Task: estimate the DFT (r2SCAN) result for CuBe2BS4 [I-4].
Answer: density 3.20 g/cm³, energy above competing phases 39 meV/atom and cohesive energy 4.48 eV/atom

Task: estimate the DFT (r2SCAN) result for Tm2RuIr3 [P63/mmc].
Answer: density 16.23 g/cm³, energy above competing phases -13 meV/atom and states at Fermi level 0.78 per eV per atom